Calculated properties

[r2SCAN+rVV10] Cu2ZnGeS4(001)/YTaO4(001): work of separation = 0.818 J/m^2, shortest interfacial contact distance = 2.11 Å, interface dipole potential = 0.205 eV
[r2SCAN+rVV10] Cr(110)/rutile-type MgF2(101) interface: interface spacing = 1.92 Å
[r2SCAN+rVV10] hexagonal MoTe2(0001)/CdTe(110), fit 3: work of separation = 0.200 J/m^2, shortest interfacial contact distance = 3.63 Å, interface dipole potential = -0.00437 eV
[r2SCAN] ordered ZnSe0.75S0.25 (space group P-43m, No. 215): crystallographic density Dx = 5.02 g cm⁻³, formation energy with respect to competing phases = 7 meV atom⁻¹, energy of cohesion = 2.93 eV/atom
[r2SCAN+rVV10] P-4m2 InGaSb2(100) [zincblende (110)] on Cmce P(010): work of separation = 0.306 J/m^2, shortest interfacial contact distance = 3.10 Å, interface dipole potential = -0.0650 eV
[r2SCAN+rVV10] Mo(110)/SrO-terminated cubic perovskite-type SrTiO3(001) interface: interface spacing = 2.39 Å
[r2SCAN+rVV10] AgNH3Br homobilayer: work of separation = 0.314 J/m^2, interlayer shear stiffness = 14.9 GPa/nm, interlayer gap d_gap (nucleus to nucleus) = 0.971 Å
[r2SCAN+rVV10 with HSE06 band edges] hexagonal CdS(10-10) deposited on HgCdTe2(001) [zincblende (100)]: ΔEv (CdS relative to HgCdTe2) = -0.946 eV, ΔEc (CdS relative to HgCdTe2) = 0.813 eV
[r2SCAN+rVV10 with HSE06 band edges] Ba3GeO(010) deposited on Si(100): ΔEv (Ba3GeO relative to Si) = 0.480 eV, ΔEc (Ba3GeO relative to Si) = -0.0554 eV
[r2SCAN+rVV10] HoTl(110)/LiPb(01-12): work of separation = 1.28 J/m^2, shortest interfacial contact distance = 2.88 Å, work function difference (HoTl minus LiPb) = -0.000283 eV
[r2SCAN+rVV10 with HSE06 band edges] Nd2O3(0001) deposited on SrTiO3(100) (remark: 4f levels left out): ΔEv (Nd2O3 relative to SrTiO3) = 0.0193 eV, ΔEc (Nd2O3 relative to SrTiO3) = 1.96 eV
[r2SCAN+rVV10 with HSE06 band edges] Fm-3m Pt(100) on P4/nmm BaHfN2(001) (remark: this method failed a lab check: a barrier's change between two metals on one substrate): electron Schottky barrier = 0.821 eV, hole Schottky barrier = 1.32 eV
[r2SCAN+rVV10 with HSE06 band edges] Pm-3m ScPd3(111) on C2/c Nb2O5(100) (remark: this method failed a lab check: a barrier's change between two metals on one substrate): electron Schottky barrier = 0.263 eV, hole Schottky barrier = 3.84 eV
[r2SCAN] FeSi3 on amorphous ZrO2 (remark: a learned potential made the glass): vacuum WF of the gate electrode with the dielectric removed = 4.76 eV, work per unit area to separate the interface without relaxation = 1.49 J/m^2
[r2SCAN+rVV10 with HSE06 band edges] AgBr(100) deposited on WSe2(0001): ΔEv (AgBr relative to WSe2) = -0.711 eV, ΔEc (AgBr relative to WSe2) = -0.182 eV
[r2SCAN+rVV10 with HSE06 band edges] Cu6Sn5(100)/LaSb5O12(10-14) (remark: this method failed a lab check: a barrier's change between two metals on one substrate): electron Schottky barrier = 1.31 eV, hole Schottky barrier = 3.40 eV
[r2SCAN+rVV10 with HSE06 band edges] AlInAs2(100) [zincblende (110)] deposited on CaS(100): ΔEv (AlInAs2 relative to CaS) = 1.47 eV, ΔEc (AlInAs2 relative to CaS) = -0.528 eV
[r2SCAN+rVV10] MoSe2(0001)/BeSe(110): work of separation = 0.232 J/m^2, shortest interfacial contact distance = 3.47 Å, interface dipole potential = 0.0665 eV
[r2SCAN+rVV10] ZnTe(110)/AcOCl(001), fit 2: work of separation = 0.303 J/m^2, shortest interfacial contact distance = 2.62 Å, interface dipole potential = 0.410 eV
[r2SCAN+rVV10 with HSE06 band edges] V(100)/Sr2TiO4(001) (remark: this method failed a lab check: a barrier's change between two metals on one substrate): electron Schottky barrier = -0.0581 eV, hole Schottky barrier = 3.59 eV
[r2SCAN+rVV10] P6/mmm YSi2(10-10) on Pm-3m Ca3BiN(110): shortest interfacial contact distance = 2.95 Å, interface dipole potential = 2.40 eV
[r2SCAN+rVV10 with HSE06 band edges] K2HgO2(001) deposited on ZnO(11-20): ΔEv (K2HgO2 relative to ZnO) = -1.25 eV, ΔEc (K2HgO2 relative to ZnO) = -0.484 eV
[r2SCAN+rVV10] TaON(11-1)/CdTe(100): work of separation = 0.494 J/m^2, shortest interfacial contact distance = 2.33 Å, interface dipole potential = -0.401 eV
[r2SCAN+rVV10 with HSE06 band edges] R-3m Ge4As2Te7(0001) on F-43m GaAs(111)B: ΔEv (Ge4As2Te7 relative to GaAs) = -0.109 eV, ΔEc (Ge4As2Te7 relative to GaAs) = -1.25 eV